Q: What does harmonic transition-state theory on r²SCAN+rVV10//rev-vdW-DF2 give for the reaction MoOCl4* → MoOCl3* + Cl* on Mo(110) precovered with 7.1 CH3 per nm² (1.12 nm² cell) (remark: the same calculation in rev-vdW-DF2 missed its lab check on clean surfaces' barriers; the layer rearranges into a higher form than its reference, and a lower one may exist; the barrier may be too high, as the path starts above the reactants' lowest state; may be too fast, as any rise to the separated fragments isn't counted)?
A: The log10 k_fwd (s⁻¹) at 200 °C is 4.6, the log10 k_fwd (s⁻¹) at 300 °C is 6.0 and the log10 k_fwd (s⁻¹) at 400 °C is 7.0.

Q: What does DFT (r2SCAN) give for an O atom (neighbours Zn at 1.89 Å (which has 5 O), Zn at 2.06 Å (5 O), In at 2.14 Å (5 O), In at 2.47 Å (5 O); 2.85 Å from the defect) at interstitial H (charge -1; as H on metal; nearest metals In at 1.8 Å, In at 1.9 Å, Ga at 2.8 Å, In at 3.4 Å and Ga at 3.5 Å) in amorphous In-Ga-Zn oxide (In:Ga:Zn = 2:1:1) (remark: not checked against measurements; a learned potential made the glass; usually not the lowest form at this charge; without the cell's charged background, about 0.2 eV higher per unit of positive charge; with the core hole its sign may differ)?
A: The initial-state O 1s core-level binding energy shift relative to the O average in the defect-free film is -0.69 eV and the O 1s binding energy shift without final-state effects, relative to the same atom in the absence of the defect is -0.47 eV.

Q: What does r²SCAN+rVV10 give for a free-standing (112) film of 8 cation layers cut from tetragonal (P42/nmc) Hf0.5Zr0.5O2 (indexed on a 3.6 × 3.6 × 5.2 Å cell, Hf and Zr in alternate planes, with 2 H2O taken up on each face per 37 Å² cell) (remark: not checked against measurements; it may have no barrier to the lower form; only metastable)?
A: The surface stress f along the 5.06 Å cell axis (f > 0 for tension) is -1.53 N/m, the surface stress perpendicular to the 5.06 Å cell edge (tensile positive) is 3.08 N/m and the magnitude of the shear component of the surface stress along the 5.06 Å axis is 0.02 N/m.

Task: estimate the r²SCAN+rVV10 result for an unsupported 5-cation-layer (111) slab cleaved from ferroelectric o-ZrO₂ (Pca21) (polar axis along c, under +1.5% biaxial strain, clean surfaces) (remark: not checked against measurements).
Answer: ratio of mid-film to bulk polar displacement along the bulk polar direction 74 %, size of the in-plane polar shift between the cation and anion sublattices in the middle of the film 0.204 Å and polar displacement of cations relative to anions at the film center, toward the positive surface 0.059 Å

Task: estimate the PBE0-D3(BJ)/SMD//B3LYP-D4 with no outer waters result for the aqueous conversion of [RuF5(H2O)]²⁻ (octahedral, doublet) to [RuF5]²⁻ (square pyramidal, quartet) (atom balance closed with H2O(liq)) (remark: not checked against measurements).
Answer: standard free energy change ΔG° at 25 °C 26.1 kJ/mol

Task: estimate the HSE06 on r²SCAN geometries result for a Ga atom (bonded to 4 O; 3.83 Å from the defect) at interstitial H (charge -1; as H on metal; nearest metals Ga at 1.8 Å, In at 2.0 Å, Ga at 2.9 Å, In at 2.9 Å and In at 3.0 Å) in amorphous InGaZnO₄ (a-InGaZnO₄) (remark: such values missed their lab check; a learned potential made the glass; usually not the lowest form at this charge).
Answer: ⁷¹Ga quadrupole coupling C_Q (eQV_zz/h) 14.3 MHz

Q: What does optB88-vdW//rev-vdW-DF2 give for the reaction Ta(NH2)Cl* → Ta(HCl)(NH)* on N-terminated ε-TaN(10-11) (remark: this method puts whole depositions too far uphill)?
A: The reaction energy with each species adsorbed separately is 2.44 eV.

Q: What does r²SCAN+rVV10 give for the band of the symmetric Mo-F stretch of F bonded to Mo (mixed with the bend of OH bonded to two Al; one mode per cell) at the reacting site after the step O-MoF5* + H2O → O-MoF4(OH)* + HF (earlier: MoF6 binds at O-H and loses F as HF) on hydroxylated α-Al2O3(0001), with 15.3 bridging OH per nm² (1.4 nm² cell) (remark: the product may have lower forms)?
A: The average bond length for the stretching mode is 1.893 Å and the bond-projected interatomic force constant in Cartesian coordinates is 17.5 eV/Å².

Q: What does r²SCAN-D4//ωB97X-D3(BJ) give for the gas-phase dissociative electron attachment e⁻ + FeCpH(CO) → FeCp(CO)⁻ + H (remark: not checked against measurements)?
A: The thermodynamic threshold (T = 0 K) is 1.53 eV.

Q: What does r²SCAN+rVV10 give for Ta(NtBu)(NEt2)3 adsorbed on bare Cu(111) (associative (non-dissociative) adsorption at 0.67 nm⁻²)?
A: The E_def,surf is 0.00 eV, the distortion energy of the adsorbate, E_dist,ads is 0.18 eV, the interaction energy of the strained adsorbate and surface in the distortion/interaction analysis is -1.75 eV and the nonlocal dispersion component of E_ads is -1.17 eV.

Task: estimate the DFT (PBEsol) result for the band of the Si-H stretch of SiH bonded to three Si (2 modes per cell) at the reacting site after the step O-H* + MoO2Cl2 → O-MoO2Cl* + HCl on Si(100)-(2×1), with one OH and one H on each dimer, and every OH on the same side of the row (1.2 nm² cell) (remark: not checked against measurements; the product may have lower forms; rough, from few k-points).
Answer: per-cell infrared absorption intensity summed over x and y in the surface plane 39 km/mol

Task: estimate the harmonic transition-state theory on optB88-vdW//rev-vdW-DF2 result for the reaction CO* → C* + O* on Si-terminated Mo5Si3(110) (remark: the same calculation in rev-vdW-DF2 missed its lab check on barriers; the surface itself rearranges; a much lower path may exist).
Answer: log10 k_fwd (s⁻¹) at 200 °C -8.8, log10 k_fwd (s⁻¹) at 300 °C -5.2, log10 k_fwd (s⁻¹) at 400 °C -2.7, log10 of the reverse rate constant in s⁻¹ at 300 °C, per site at unit coverages -5.8 and log₁₀ of the surface reaction probability per collision from the gas phase at 300 °C -7.3

Task: estimate the r²SCAN+rVV10 result for the reaction [C5H9O2]* + MoCl5 → Cl* + [C5H9O2]MoCl4* at a full inhibitor layer of pivalic acid (bound by tBuCOOH → C5H9O2* + ½ H2; 3.9 per nm²), less one molecule per cell, on clean TiN (100) facet (surface cell area 1.78 nm²) (remark: not checked against measurements; from a constrained structure, not a true saddle).
Answer: transition-state level, with the zero of energy at the separated reactants 0.68 eV

Task: estimate the RPBE//rev-vdW-DF2 result for CCH₂CHC adsorbed on Ru(0001) with a precoverage of 2.0 CN nm⁻² (supercell area of 1.02 nm²) (remark: the same calculation in rev-vdW-DF2 missed its lab check on clean surfaces).
Answer: formation energy (reference species: CH₄(g), H₂(g)) 4.71 eV and E_ads − E_ads(clean surface), positive if weaker 0.09 eV

Q: What does r²SCAN+rVV10 give for Ba-doped polar orthorhombic HfO₂ (Pca2₁) with Ba on 3.12% of cation sites and charge-compensating vacancies on 1.56% of O sites (epitaxial constraint: polar phase (111), biaxial strain 0%, orientation of lowest energy for this phase, 1 SQS, Hf₃₁BaO₆₃)?
A: The unit-cell volume per cation site is 33.40 Å^3 and the mean in-plane stress (tensile positive) is -0.2 GPa.

Q: What does r²SCAN-D4//ωB97X-D3(BJ) give for the vapor-phase ligand metathesis of CrO₂Cl₂ with Zn(C₂H₅)₂ giving CrO₂(C₂H₅)Cl and Zn(C₂H₅)Cl (remark: not checked against measurements; a species has a lower, rearranged form)?
A: The reaction enthalpy ΔHr (298 K) is -87.6 kJ/mol.

Task: estimate the r²SCAN-D4/SMD//B3LYP-D4 result for neutral Si–Sn bond hydrolysis in SiH₂(OH)–SnH₃ (SiGeSn cluster model) in water (in neat water with 3 additional explicit waters, direct route without adduct formation) (remark: this method missed its lab check; the change with temperature is unreliable).
Answer: log10 of the reaction rate per bond in 1/s from the Eyring equation for pure water at 80 °C 5.1 and log10 of the reaction rate per bond in 1/s from the Eyring equation for pure water at 160 °C 5.1

Task: estimate the PBEsol on rescaled r²SCAN geometries result for a freestanding nanowire (growth direction [010], diameter 0.81 nm) of titanium disilicide (TiSi₂) (space group Fddd) (a < b < c setting, 30 atoms per wire unit cell, composition Ti₁₀Si₂₀) (remark: partly reconstructed from the ideal cut; functionals differ widely on its moments).
Answer: maximum magnetic moment per atomic site 0.28 Bohr magnetons, algebraically smallest magnetic moment on any atom (largest moment defined as positive) 0.00 Bohr magnetons and sum of local magnetic moments per 30-atom cell 0.90 Bohr magnetons

Task: estimate the DFT (r2SCAN) result for Sr-doped polar orthorhombic ZrO₂ (Pca2₁) with Sr on 3.12% of cation sites and charge-compensating vacancies on 1.56% of O sites (film orientation (111), biaxial strain 0%, alloy model: one Zr₃₁SrO₆₃ SQS, domain state: single, tensor axes: 1 = long axis, 3 = P direction from the fluorite reference) (remark: not checked against measurements).
Answer: elastic tensor component C44 82 GPa, elastic tensor component C55 76 GPa and elastic tensor component C66 108 GPa

Task: estimate the r²SCAN+rVV10 result for the band of the antisymmetric Al-N stretch of NH bonded to three Al (mixed with the skeletal bend at NH bonded to three Al; skeletal bend at Al bonded to F and three N; 7 modes per cell) on AlN(10-10), with one F on each top Al and one H on each top N (0.9 nm² surface cell).
Answer: harmonic vibrational frequency (intensity-weighted average) 656 cm-1 and harmonic frequency of the deuterated isotopologue (D replacing H) 614 cm-1

Task: estimate the LAK with a full core hole on r²SCAN geometries result for an O atom (neighbours Ga at 1.85 Å (which has 4 O), Ga at 1.87 Å (4 O), Zn at 2.02 Å (4 O)) in amorphous indium gallium zinc oxide with an atomic ratio of In:Ga:Zn = 1:3:2 (1 eV broadening applied, energies calibrated with the experimental ZnO peak, for defect-free quenched realization 1 after reorganising to a lower-energy structure) (remark: such values missed their lab check; a learned potential made the glass).
Answer: O K-edge onset energy (σ = 0.25 Mb) 532.68 eV, spectral centroid Ec of the oxygen K-edge absorption in the range 528 to 548 eV 538.38 eV, X-ray absorption peak energy Ep (O K edge, 1st of 2 peaks) 535.2 eV and E_peak (O K-edge XAS, 2nd of 2 peaks) 543.9 eV

Q: What does hybrid DFT (HSE06) give for phosphorus substituting for oxygen in hafnium(IV) oxide (HfO₂) (space group Pca2₁) (4a site, nearest neighbours 3 Hf + 1 O, d_avg = 2.21 Å)?
A: The P–Hf nearest-neighbour bond length for charge -1 is 2.36 Å and the off-centre displacement of the P atom at charge -1 is 0.58 Å.

Task: estimate the a collision-limit estimate on PBE0-D3(BJ) result for the gas-phase reaction P(NEt2)3 → P(NEt2)2 + NEt2 (remark: not checked against measurements).
Answer: maximum possible log10 k∞ at 200 °C, k∞ in s⁻¹ -7.3, maximum possible log10 k∞ at 300 °C, k∞ in s⁻¹ -2.3 and maximum possible log10 k∞ at 400 °C, k∞ in s⁻¹ 1.2

Q: What does harmonic transition-state theory on optB88-vdW//rev-vdW-DF2 give for the fragmentation of adsorbed SiH₃SiH into SiH₃ and SiH adspecies on Si-terminated t-MoSi₂(112) (remark: the same calculation in rev-vdW-DF2 missed its lab check on barriers)?
A: The log10 k_fwd (s⁻¹) at 200 °C is 4.9, the log10 k_fwd (s⁻¹) at 300 °C is 6.2 and the log10 k_fwd (s⁻¹) at 400 °C is 7.1.